{"compound": "AlB₃As₄", "space_group": "R3m", "system": "under uniaxial strain of +3% in the [11̄00] direction", "method": "HSE12", "computed direct band gap [eV]": 1.611}
{"compound": "Nb₄CrFe₃", "space_group": "P4/mmm", "method": "PET-OMat-S (machine-learned potential)", "remark": "without LO-TO splitting", "ω_max(Γ) [1/cm]": 272}
{"compound": "RuPtP", "space_group": "F4̄3m", "method": "DFT-LDA", "ΔHf [eV/atom]": -0.52}
{"compound": "La₃Zn₄Si₂", "space_group": "P6̄2m", "system": "cell parameters taken from Sc₃Zn₄Si₂", "method": "HSEsol+SOC", "computed band gap [eV]": 0.00}
{"compound": "CaZnGe", "space_group": "P6₃/mmc", "method": "hybrid DFT (HSE06)", "mean atomic volume [Å³ per atom]": 22.0}
{"compound": "Cd5Be3S7Te", "space_group": "Cm", "system": "-3% uniaxial strain along [010], other dimensions held", "method": "TASK", "computed band gap [eV]": 2.61}
{"compound": "Ti₃Bi₂Sb", "space_group": "Cmcm", "method": "MACE-MPA-0 (machine-learned potential)", "mean atomic volume [Å³ per atom]": 21.6}
{"compound": "C₄H₉N", "space_group": "P2₁/c", "method": "HSE06+D3", "computed band gap [eV]": 5.58}
{"compound": "PtNi₈", "space_group": "I4/mmm", "system": "non-spin-polarized", "method": "DFT (r2SCAN)", "DOS within ~0.4 eV of EF [states/eV per atom]": 2.152, "total energy minus that of the run with ferromagnetic starting moments [meV per Ni atom]": 124.2}
{"compound": "In₂Ga₂BAs₅", "space_group": "Cm", "system": "under uniaxial strain of +2% in the [100] direction", "method": "M05", "computed band gap [eV]": 1.42}
{"compound": "MoSn₂", "space_group": "Fddd", "method": "DFT (r2SCAN)", "Debye temperature from elastic wave velocities [K]": 338.3}
{"compound": "C₈H₆S₂", "space_group": "P2₁/c", "system": "under uniaxial strain of -0.75% in the [001] direction", "method": "SCC-DFTB+LJ (tight binding)", "computed direct band gap [eV]": 2.735}
{"compound": "C₃Si", "space_group": "Pmma", "method": "DFT (PBEsol)", "ΔHf [eV/atom]": 0.42}
{"compound": "Ag₂HgSnS₄", "space_group": "Ama2", "method": "DFT (PBEsol)", "mean atomic volume [Å³ per atom]": 24.0}
{"compound": "magnesium telluride", "space_group": "I4/m", "method": "DFT (PBEsol)", "polycrystalline shear modulus in the Voigt-Reuss-Hill approximation [GPa]": 8.49, "polycrystalline Young's modulus (Hill) [GPa]": 23.42, "elastic stiffness constant C11 [GPa]": 46.23, "elastic stiffness constant C12 [GPa]": 24.86, "elastic stiffness constant C13 [GPa]": 16.78}
{"compound": "C₈H₄Cl₂N₂", "space_group": "C2/c", "system": "pressurized to 8 GPa", "method": "rVV10", "remark": "without LO-TO splitting", "ω_max(Γ) [1/cm]": 3174}